Simulation summary

* orthorhombic PdGaF₅ in #71: r2SCAN mean Bader charge (Pd) 1.40 e, mean Bader charge (Ga) 2.24 e, mean Bader charge (F) -0.73 e
* tetragonal Ca₂IrBiN in #123: r2SCAN resistivity times mean free path along worst axis 27.7 ×10⁻¹⁶ Ω m²
* rhombohedral Rb₄NaPu₃O₈ in #166: r2SCAN formation energy -2.6 eV/atom
* monoclinic La₂Mn₃Sb₃O₁₄ in #12: r2SCAN+U other spins edge below the valence band top 0.51 eV, other spins edge above the conduction band bottom 0.52 eV
* Ti2WGa in P4/mmm: r2SCAN nearest neighbours (Ti–W) 2.72 Å, nearest neighbours (Ti–Ga) 2.77 Å
* tetragonal K₂MgBr₂Cl₂ in #139: r2SCAN r2SCAN gap without the coupling 5.27 eV
* Y4SiTe2S in P2/m: r2SCAN+rVV10 states at Fermi level with spin-orbit coupling 0.36 per eV per atom
* monoclinic NaTlBaO₃ in #15: r2SCAN shifted to the HSE06 gap refractive index at long wavelengths 2.05, electronic permittivity 4.19, refractive index at 589 nm 2.15, birefringence at long wavelengths 0.112, birefringence at 589 nm 0.124, onset of direct absorption at 1 per μm 2.73 eV